{"formula": "polar orthorhombic (Pca21) ZrO2 with Gd on 12.5% of the cation sites and Nb on 12.5% of the cation sites", "case": "stress-free, one quasi-random Zr24Gd4Nb4O64 cell, single domain, axis 1 the long one and 3 along the polarization as counted from fluorite", "xc": "DFT-r2SCAN", "remark": "not checked against measurements", "film piezoelectric modulus d33,f under substrate clamping, along c [pm/V]": -8.37}
{"formula": "water-solvated [Co(HPO4)(H2O)5] complex", "case": "octahedral, quartet, ligand bound by 1 phosphoryl O, protonated at phosphoryl O; ligand, in any protonation state: phosphate", "xc": "B3LYP-D4/C-PCM with no outer waters", "remark": "a structure keeps a stray imaginary mode", "harmonic wavenumber of the highest-frequency mode [cm-1]": 3830}
{"formula": "stack of SiO2 on Si(001) (model 3)", "case": "interface 1", "xc": "HISS", "remark": "one small model of the interface; the same calculation in HSE06 missed its lab check", "VBO (VBM of Si minus VBM of amorphous SiO2) [eV]": 3.93, "height of the amorphous SiO2 conduction band edge above that of Si [eV]": 3.21}
{"formula": "gaseous CuS", "case": "name: copper monosulfide", "xc": "B2GP-PLYP-D3(BJ)//ωB97X-D3(BJ)", "remark": "not checked against measurements", "vertical ionization potential [eV]": 8.54, "adiabatic ionisation energy [eV]": 8.55, "vertical electron affinity [eV]": 2.02, "adiabatic electron affinity (AEA) [eV]": 2.04, "first VDE of the corresponding monoanion [eV]": 2.03}
{"formula": "Ge", "sg": "Fd-3m", "case": "substitutional Ni on the Ge site at the 90° Shockley partial dislocation, Burgers vector 1/6⟨112⟩, line along ⟨110⟩, glide plane (111), core structure: glide set, with the double-period reconstruction, one defect per 16.1 Å of line", "xc": "HSE06 on r2SCAN geometries", "remark": "not checked against measurements; an electronic state is unsure", "thermodynamically stable defect charge state at the core, midgap Fermi level [e]": -2, "stable q (bulk site, EF − EV = Eg/2) [e]": -1, "Fermi level above the bulk VBM at which the defect at the core changes between charge states -1 and -2 [eV]": 0.33, "bulk defect level (0/-1) above Ev [eV]": 0.10, "bulk defect level (-1/-2) above Ev [eV]": 0.40}
{"formula": "InGaZnO4 (amorphous)", "case": "O atom (bonded to 2 In, 1 Ga and 1 Zn at 1.84 to 2.31 Å), defect-free, quenched sample 1", "xc": "LAK on r2SCAN geometries", "remark": "such values missed their lab check; a learned potential made the glass", "nuclear quadrupole coupling constant C_Q of ¹⁷O [MHz]": 4.24}
{"formula": "WSi2", "sg": "I4/mmm", "case": "C11b structure, under a constant hydrostatic tension of 2 GPa, in tension along [001], other stresses relaxed, stress and strain counted from the hydrostatic state", "xc": "DFT-r2SCAN", "lateral strain in the [100] direction at 1% elongation [%]": -0.2, "lateral strain in the [100] direction at 2.5% elongation [%]": -0.4, "lateral strain in the [100] direction at 5% elongation [%]": -0.8, "lateral strain in the [100] direction at 7.5% elongation [%]": -1.2}
{"formula": "gas-phase EI fragmentation Hf(SH) + e⁻ → [SH]⁺ + Hf + 2e⁻", "xc": "ωB97M-V//ωB97X-D3(BJ)", "remark": "not checked against measurements; an atom's spin-orbit lowering may be too small; the neutral has a lower form", "thermodynamic threshold (T = 0 K) [eV]": 14.15}
{"formula": "Au substituting for Si at the Σ5 (310)[001] symmetric tilt grain boundary in diamond-cubic Si", "case": "charge 0, one solute atom per 0.94 nm²", "xc": "DD-PBE0", "remark": "not checked against measurements", "ΔE_seg for the most stable segregation site, bulk Si substitutional reference (negative = attractive) [eV]": -0.72}
{"formula": "antipolar orthorhombic ZrO2 (Pbca) with 6.25 cat.% Gd, 3.12 cat.% Ge and charge-compensating oxygen vacancies (1.56% of O sites)", "case": "stress-free, one quasi-random Zr29Gd2GeO63 cell", "xc": "DFT-PBEsol", "remark": "not checked against measurements", "pseudocubic lattice parameter, shortest axis [Å]": 5.050, "intermediate pseudocubic lattice parameter [Å]": 5.076, "largest pseudocubic lattice parameter [Å]": 5.256}
{"formula": "NaAuGe", "sg": "Imm2", "case": "r2SCAN structure, axes a < b < c", "xc": "DFT-HSE06", "vF (Fermi-surface average) [×10⁵ m/s]": 9.43}
{"formula": "Nb atom adsorbed on Si-terminated C40-NbSi2(10-10)", "case": "top atoms shifted to the lowest form found in the cut's own cell", "xc": "RPBE", "remark": "the same calculation in r2SCAN missed its lab check on pure metals' adatoms; its lowest form is Nb on Si's site plus Si adatom; a lower path may exist", "migration barrier perpendicular to [010] [eV]": 1.84, "total activation energy of diffusion (E_form + E_mig), direction perpendicular to [010], stoichiometric crystal at 300 °C [eV]": 3.19, "TS energy across [010] relative to the unreconstructed defect [eV]": 1.38}
{"formula": "product complex of the gas-phase reaction Hf(CH3)2Cp2 + Si(NH2)4 → Hf(NHSi(NH2)3)(CH3)2Cp + CpH", "case": "singlet; second reactant: a molecular model of an amino group; surface modeled: silicon nitride", "xc": "ωB97X-D3(BJ)", "entropy minus the summed entropies of the isolated reactants, all at 1 bar and 298 K [J/(mol K)]": -148.1, "r(Hf–N) for the extra bond linking the two reactants [Å]": 2.40, "Mayer bond order of the additional Hf–N bond between the two reactants": 0.38, "sum of Hirshfeld atomic charges Σq over the fragment from reactant 1 [e]": 0.00}
{"formula": "gaseous CH2OH", "case": "name: hydroxymethyl radical", "xc": "PBE0-D3(BJ)//ωB97X-D3(BJ)", "adiabatic ionisation energy [eV]": 7.65}
{"formula": "wz-AlN:Mg,W with 6.25% Mg and 2.08% W as percentages of all cation sites", "case": "stress-free, one quasi-random Al44Mg3WN48 cell", "xc": "r2SCAN+rVV10", "static dielectric tensor component ε11 = ε22 at constant strain (3 ∥ c)": 8.11, "ε33^S (static)": 9.90}
{"formula": "alpha-Al2O3", "sg": "R-3c", "case": "interstitial Ir, net spin 0 μB at charge +3 and 1 μB at charge +2, in a metastable form at charge +3", "xc": "DFT-HSE06", "remark": "the same atoms are lower as another defect; such energies were too low in their lab check", "vertical emission energy for radiative capture of an electron by the defect in charge state +3 [eV]": 2.02, "vertical optical ionization energy, electron to the conduction band, initial charge state +2 [eV]": 5.90, "vertical photoluminescence energy for hole capture at charge +2 [eV]": 2.21, "vertical optical ionization energy, hole to the valence band, initial charge state +3 [eV]": 6.09}
{"formula": "NaLi5Sn4", "sg": "R3m", "case": "r2SCAN structure", "xc": "r2SCAN + Boltzmann transport with a constant mean free path", "remark": "this method missed its lab check", "295 K Hall concentration (unsigned, from the mean Hall coefficient) [×10²² cm⁻³]": 0.620, "Hall mobility μH at 295 K per nanometer of mean free path [cm² V⁻¹ s⁻¹]": 2.78}
{"formula": "bare Si(001)-2×1 surface with one As atom occupying the closest equivalent top-layer position that has no bond to the site", "case": "reaction SiH3CH3(g) → SiH2CH3* + H* (dissociative adsorption) at the two atoms of one dimer (bare Si and bare Si), 2.36 nm² cell", "xc": "transition-state theory on r2SCAN+rVV10", "remark": "this method missed its lab check on barriers", "common logarithm of the rate constant in s⁻¹ for the adsorbed reactant to cross the barrier at 800 °C": 11.0, "common logarithm of the rate constant in s⁻¹ for the adsorbed reactant to cross the barrier at 1000 °C": 11.1}
{"formula": "borophosphosilicate glass (Si28B6P4O75, B:P:Si = 3:2:14)", "case": "one CO molecule, at one cell's lowest site, centred 2.86 Å from the nearest atom of the undisturbed glass, closest contact C to O 2.87 Å", "xc": "PBE0-D3(BJ) on r2SCAN+rVV10 geometries", "remark": "not checked against measurements; the glass is a bond-switching model", "solution energy E_sol (gas-phase reference, negative = bound) [eV]": -0.24}
{"formula": "4H-SiC", "sg": "P63mc", "case": "B_Si-F_i complex, 4H polytype, charge 0, Cs symmetry, atom: the defect's F, with 1 C and 1 B as neighbours", "xc": "DFT-r2SCAN", "remark": "the structure may be metastable in r2SCAN", "highest local vibrational mode (LVM) frequency with only this atom allowed to move [cm-1]": 703, "Einstein-oscillator wavenumber ν̃_E for one atom vibrating along its second-stiffest axis in an otherwise rigid lattice [cm-1]": 320, "ν̃_E (softest axis, all other atoms fixed) [cm-1]": 181}
{"formula": "gas-phase ion-pair formation e⁻ + SeH(NMe2) → SeH⁻ + NMe2⁺ + e⁻", "xc": "r2SCAN-D4//ωB97X-D3(BJ)", "remark": "not checked against measurements; a ground state's spin is unsure; the ion is taken intact, though it has a lower isomer", "thermodynamic threshold (T = 0 K) [eV]": 8.31}
{"formula": "WC", "sg": "P-6m2", "case": "Na_W defect, rich limits set by the pure elements or spontaneous vacancies, ignoring other compounds", "xc": "DFT-r2SCAN", "remark": "not checked against measurements; may not be converged with the cell's size", "Na impurity formation energy in the W-rich limit, referenced to bulk Na [eV]": 6.42, "Na impurity formation energy in the C-rich limit, referenced to bulk Na [eV]": 5.96}
{"formula": "anatase TiO2", "sg": "I41/amd", "case": "vacancy of Ti, charge 0, spin 1, about C1 symmetry, nucleus: O with 3 Ti at 1.94 to 1.97 Å, 2.86 Å from the atom with the most spin", "xc": "PBEsol on HSE06 geometries", "remark": "the state is in doubt", "¹⁷O hyperfine coupling (Axx + Ayy + Azz)/3 [MHz]": -1.56, "b(¹⁷O) in A∥ = a + 2b [MHz]": -1.39, "eQV_zz/h at the ¹⁷O nucleus [MHz]": -0.76, "local spin population from Voronoi analysis [electrons]": 0.015}
{"formula": "the gas-phase protolysis RhCp(CO)2 + N2H4 → Rh(NH2NH)(CO)2 + CpH", "xc": "PW6B95-D3(BJ)//ωB97X-D3(BJ)", "remark": "the same calculation in ωB97M-V missed its lab check on transition metals' reaction enthalpies", "reaction enthalpy ΔHr (298 K) [kJ/mol]": 93.1}
{"formula": "amorphous In-Ga-Zn oxide (In:Ga:Zn = 10:1:1)", "case": "O atom (bonded to 4 In; 2.92 Å from the defect) (the lower in coupling of 2 such) at an O vacancy holding two H (charge +2; as one H on metal and a hydroxyl; the missing O was bonded to 4 In; nearest metals In at 2.1 Å, In at 2.2 Å, In at 2.3 Å, In at 2.3 Å and In at 3.4 Å)", "xc": "DFT-r2SCAN", "remark": "such values missed their lab check; a learned potential made the glass", "nuclear quadrupole coupling constant C_Q of ¹⁷O [MHz]": 1.20, "EFG tensor asymmetry": 0.40}
{"formula": "SiHI2 surface species on a NiSi2(111) slab with silicon termination", "xc": "RPBE//rev-vdW-DF2", "remark": "the same calculation in rev-vdW-DF2 missed its lab check", "E_form (ref. HI(g), SiH4(g), H2(g)) [eV]": -1.54}
{"formula": "CuCl2(001)", "case": "reaction Cu* + 2 Cl* + CH4(g) → Cu vacancy + CuCl(CH3)(g) + HCl(g) at a top Cu atom (originally bonded to 4 Cl), 1.67 nm² cell", "xc": "r2SCAN+rVV10", "remark": "this method missed its lab check on which materials etch; a lower magnetic state may exist", "overall ΔE per removed atom [eV]": 5.06}
{"formula": "the gas-phase reaction LiEt → LiH + C2H4", "xc": "CCSD(T)//PBE0-D3(BJ)", "remark": "not checked against measurements", "ΔrH(298 K) [kJ/mol]": 80.5}
{"formula": "amorphous indium gallium zinc oxide with an atomic ratio of In:Ga:Zn = 3:2:1", "case": "Ga atom (bonded to 4 O; 3.95 Å from the defect) at an O vacancy holding two H (charge 0; as two H on metals; the missing O was bonded to 2 In, 1 Ga and 1 Zn; nearest metals Zn at 1.9 Å, Ga at 2.1 Å, In at 2.5 Å, In at 3.1 Å and In at 3.6 Å)", "xc": "DFT-r2SCAN", "remark": "not checked against measurements; a learned potential made the glass; with the core hole its sign may differ", "initial-state chemical shift of the Ga 1s binding energy from its mean in the defect-free film [eV]": -0.37, "initial-state contribution to the Ga 1s binding energy shift, referenced to the same atom with no defect present [eV]": -0.20}
{"formula": "gas-phase reaction BiH2Et → BiH2 + Et", "xc": "a collision-limit estimate on CCSD(T)//PBE0-D3(BJ)", "remark": "not checked against measurements", "upper limit of log10 k∞ (k∞ in s⁻¹) at 200 °C": -2.5, "upper limit of log10 k∞ (k∞ in s⁻¹) at 300 °C": 1.2, "upper limit of log10 k∞ (k∞ in s⁻¹) at 400 °C": 3.8}
{"formula": "Hf0.5Zr0.5O2 + 6.25 at.% Ca + 12.5 at.% Nb (cation basis), orthorhombic Pbca, antipolar", "case": "stress-free, one quasi-random Hf13Zr13Nb4Ca2O64 cell", "xc": "DFT-r2SCAN", "remark": "not checked against measurements", "pseudocubic lattice parameter, shortest axis [Å]": 5.021, "intermediate pseudocubic lattice parameter [Å]": 5.086, "largest pseudocubic lattice parameter [Å]": 5.250}
{"formula": "N on O's site in amorphous In-Ga-Zn oxide (In:Ga:Zn = 1:1:2)", "case": "at an O site originally bonded to Zn at 1.93 Å, Zn at 2.01 Å, In at 2.08 Å, Zn at 2.11 Å", "xc": "DD-PBE0", "remark": "a learned potential made the glass; not checked against measurements, and a related check on crystals missed; a single hole may be bound too weakly; one site in one model", "effective correlation energy U_eff [eV]": 0.23}